DFT results

A surface In atom (bonded to 6 O; 3.7 Å below the adsorbate-free surface's top heavy atom) beside reacted InEt3 (split into C4H10In (on O) and C2H5 (on In)) on bare a-InGaZnO₄ (surface coverage 0.86 nm⁻²) was studied in PBEsol ΔSCF on r²SCAN+rVV10 geometries (remark: its lab check passed, but had no case like this; one small patch, and a learned potential made the glass; its calibration, in a metal, may not carry over; other products may be lower), where its binding energy Eb of the indium 3d5/2 level with respect to the vacuum level of the surface without adsorbates (calibrated to one measured line) equals 450.22 eV.

Within HISS, the point defect Br_{O} in monoclinic HfO₂ in P2₁/c (3-fold Hf-coordinated O site, mean distance 2.08 Å, total magnetic moment 0 μB for q = +5 and 1 μB for q = +4) (remark: it has rearranged away from the named sites; one charge is never the lowest (negative U); an unsure charge correction) is found to have a configuration coordinate displacement ΔQ for the +5/+4 transition of 3.45 amu^½ Å and a ΔR_max between charge states +5 and +4 of 0.51 Å.

The reaction Br* + H* → HBr(g) (recombinative desorption) at the two atoms of one dimer (Si-Br and Si-H) on otherwise Cl-covered Si(001)-2×1 (2.36 nm² cell) was studied in rev-vdW-DF2//r²SCAN+rVV10 (remark: not checked against measurements), where its reaction energy to the separated products equals 2.87 eV, its reaction energy (to the adsorbed products, before desorption) equals 2.17 eV and its desorption energy of the gas-phase product equals 0.70 eV.

Ir on Si's site in alpha-quartz SiO2 in P3221 (in its lowest form at each charge) was studied in r2SCAN (remark: not checked against measurements), where its P_min (q = +1, EF at VBM), lowest principal value of the elastic dipole tensor Pij (P > 0 for expansion) equals -4.1 eV, its intermediate principal component of the defect elastic dipole in charge state +1, Fermi energy at the valence-band maximum, positive for a defect that expands the host equals 1.8 eV and its highest principal component of the elastic dipole tensor, P_max (charge state +1, Fermi level at the valence band maximum, positive for expansion of the host) equals 4.2 eV.

The removal of one surface atom as AlF3(g) on rearranged F-containing amorphous Al₂O₃ after replacement of 1.8 O/nm² with 2 F each (1.11 nm² surface cell) was studied in rev-vdW-DF2//r²SCAN+rVV10 (remark: not checked against measurements; a rebuilt layer, which a real surface needn't reach; an upper bound; one patch of a glass that a learned potential made), where its energy cost of removal at the easiest site found, with any ligands abstracted from the surface equals 2.77 eV.

The reaction PhCOOH → C7H5O2* + H* (by O-H scission; PhCOOH = benzoic acid) on bare Ru(0001) (1.01 nm² cell) was studied in r²SCAN+rVV10, where its dTS(O–H) of the bond cleaved in the reaction equals 1.31 Å, its lower bound on the imaginary frequency of the transition state equals 1391 1/cm and its zero-point correction to the TS energy referenced to the separated reactants equals -0.30 eV.

Within optB88-vdW//rev-vdW-DF2, adsorbed (CH₃)₂NNH₂ on Mo(110) (remark: the same calculation in rev-vdW-DF2 missed its lab check on binding energies) is found to have a Gibbs adsorption energy within the harmonic approximation at 200 °C and 10 Pa of -0.42 eV, a Gibbs adsorption energy within the harmonic approximation at 300 °C and 10 Pa of -0.14 eV and a Gibbs adsorption energy within the harmonic approximation at 400 °C and 10 Pa of 0.13 eV.